Simulation summary

## PrCu3Fe4O12 [Im-3]
r2SCAN+U results
n(Pr 5d) per atom summed over filled states: 1.2
occupied Pr 5d band center relative to the valence band maximum: -3.13 eV
n(Cu 3d) per atom summed over filled states: 9.1
occupied Cu 3d band center relative to the valence band maximum: -3.90 eV
n(Fe 3d) per atom summed over filled states: 5.6
occupied Fe 3d band center relative to the valence band maximum: -5.52 eV

## S$_3$SbTl$_3$ [R3m]
r2SCAN+rVV10 results
n(S 3p) per atom summed over filled states: 4.6
occupied S 3p band center relative to the valence band maximum: -2.04 eV

## Ba$_2$BrO$_3$Sc [P4/nmm]
r²SCAN results
n(Ba 5p) per atom summed over filled states: 6.0
occupied Ba 5p band center relative to the valence band maximum: -10.77 eV
n(Sc 3d) per atom summed over filled states: 1.3
occupied Sc 3d band center relative to the valence band maximum: -1.76 eV
n(O 2p) per atom summed over filled states: 5.2
occupied O 2p band center relative to the valence band maximum: -1.29 eV

## Ba-Ir-Au compound Ba$_3$IrAu [P2$_1$/m]
r²SCAN results
n(Ba 5p) per atom summed over filled states: 6.0
occupied Ba 5p band center relative to the Fermi level: -14.35 eV
n(Ir 5d) per atom summed over filled states: 8.3
occupied Ir 5d band center relative to the Fermi level: -2.67 eV
n(Au 5d) per atom summed over filled states: 9.9
occupied Au 5d band center relative to the Fermi level: -4.58 eV

## yttrium rhodium germanide (Y$_2$RhGe$_3$) [Pmm2]
r²SCAN results
n(Ge 4p) per atom summed over filled states: 2.9
occupied Ge 4p band center relative to the Fermi level: -3.30 eV

## gallium titanium fluoride (Ga$_2$TiF$_6$) [P$\bar{3}$m1]
r2SCAN+U+rVV10 results
n(Ga 4s) per atom summed over filled states: 1.5
occupied Ga 4s band center relative to the valence band maximum: -3.36 eV
n(Ga 4p) per atom summed over filled states: 0.8
occupied Ga 4p band center relative to the valence band maximum: -4.41 eV
n(Ti 3d) per atom summed over filled states: 1.7
occupied Ti 3d band center relative to the valence band maximum: -7.30 eV

## strontium rhodium phosphide (Sr$_3$Rh$_2$P) [R$\bar{3}$c]
r²SCAN results
n(Rh 4d) per atom summed over filled states: 8.7
occupied Rh 4d band center relative to the Fermi level: -2.14 eV
n(P 3p) per atom summed over filled states: 4.1
occupied P 3p band center relative to the Fermi level: -3.47 eV

## C7H15N3O6 [P1]
r2SCAN+rVV10 results
n(C 2p) per atom summed over filled states: 2.4
occupied C 2p band center relative to the valence band maximum: -5.37 eV
n(H 1s) per atom summed over filled states: 0.5
occupied H 1s band center relative to the valence band maximum: -6.20 eV
n(O 2p) per atom summed over filled states: 4.8
occupied O 2p band center relative to the valence band maximum: -3.06 eV